Simulation summary

| compound | space group | case | theory | remark | result |
|---|---|---|---|---|---|
| PtAg3 | C2/m | - | BEEF-vdW | - | mean density of states in a window of roughly ±0.2 eV centred on EF 0.338 states/eV per atom; mean magnitude of the group velocity on the Fermi surface 8.549 10⁵ m/s |
| ZrTiMoPd | F-43m | - | r2SCAN+SOC | - | mean density of states in a window of roughly ±0.2 eV centred on EF 0.435 states/eV per atom; mean magnitude of the group velocity on the Fermi surface 3.743 10⁵ m/s |
| Ti3Ru3Ni2Al2 | Amm2 | - | r2SCAN | - | mean density of states in a window of roughly ±0.2 eV centred on EF 0.590 states/eV per atom |
| Ag2CrO2 | - | thin film exposing the (10-10) face, thickness ≈ 10 Å | r2SCAN | - | mean density of states in a window of roughly ±0.2 eV centred on EF 0.253 states/eV per atom; degree of spin polarisation around EF 65.78 %; highest spin moment of any atom 2.511 Bohr magnetons |
| MoReSe4 | Pmmn | two-dimensional (2D) nanosheet, 1 monolayer | rVV10 | - | mean density of states in a window of roughly ±0.2 eV centred on EF 0.453 states/eV per atom |
| Sc4RhGa3 | P4/mmm | (110) slab, thickness t = 9.3 Å | r2SCAN | - | mean density of states in a window of roughly ±0.2 eV centred on EF 0.674 states/eV per atom |
| HfNb2VC4 | I4/mmm | - | r2SCAN+SOC | - | mean density of states in a window of roughly ±0.2 eV centred on EF 0.378 states/eV per atom |
| Ru2IrO6 | - | thin film exposing the (0001) face, ~8 Å thick ({111} of the parent cubic lattice) | r2SCAN | - | mean density of states in a window of roughly ±0.2 eV centred on EF 0.291 states/eV per atom |
| MgNiSi | P4/nmm | (100) surface, 7.7 Å film | HSE06 | - | mean density of states in a window of roughly ±0.2 eV centred on EF 0.301 states/eV per atom |
| MoCo8 | I4/mmm | (001) slab, thickness t = 3.5 Å | r2SCAN | doubtful: the cell isn't fully relaxed | mean density of states in a window of roughly ±0.2 eV centred on EF 0.890 states/eV per atom; degree of spin polarisation around EF -8.01 %; highest spin moment of any atom 1.973 Bohr magnetons |
| HfTa4Si3 | I4/mcm | (101) surface, 9.0 Å film | PBEsol | - | mean density of states in a window of roughly ±0.2 eV centred on EF 0.621 states/eV per atom |
| IrPt8 | I4/mmm | (110) surface, 17.6 Å film | HSE06 | - | mean density of states in a window of roughly ±0.2 eV centred on EF 1.225 states/eV per atom |